First-principles data

We ran r2SCAN on TiTaV4 [F-43m] and found that its saturation magnetization is 0.19 T and its spin polarization at the Fermi level is -37 %.